Calculated properties

Within DFT-LDA, MgCdZn2O4 (space group I-4m2) (+1% biaxial strain in the (001) plane) is found to have an E_strain of 1.896 meV per atom and an average in-plane stress (tensile positive) of 2.894 GPa.
Y4Si3GeO14 (space group Pm) was studied in DFT (PBEsol), where its Voigt–Reuss–Hill shear modulus equals 57.69 GPa, its Young's modulus E in the Hill approximation equals 146.7 GPa, its maximum zone-centre phonon frequency ω_max of the modelled cell equals 1004 1/cm, its ΔE_mix vs. P21/m Y₂Si₂O₇ and P21/m Y₂Ge₂O₇ equals 3.394 meV per atom, its ν (Hill average) equals 0.271 and its vL (polycrystal) equals 6.544 km s⁻¹.